DFT results

Compound & System & Functional & Remark & Phonon frequency at 50% cumulative lattice thermal conductivity [THz] & Phonon mean-free-path threshold below which 50% of heat conduction occurs [nm] \\
\hline
cubic indium sesquioxide & fluorine on the oxygen site (FO), charge +1, no free-carrier scattering, 1e20 defects/cm³, 300 K, relaxation-time approximation & HSE06 (partly with r2SCAN force constants) + T-matrix and Boltzmann transport & the same calculation in r2SCAN missed its lab check on dopants that give free carriers; the defect's scattering is probably a little low; the change in the bonds probably reaches beyond the atoms calculated & 1.5 & 130 \\
beta-carborundum & phosphorus on the carbon site (PC), charge +1, no free-carrier scattering, 1e20 defects/cm³, 300 K, relaxation-time approximation & HSE06 (partly with r2SCAN force constants) + T-matrix and Boltzmann transport & the same calculation in r2SCAN missed its lab check on dopants that give free carriers; the defect's scattering is probably a little low; may not be converged in the phonon mesh & 3.8 & 990 \\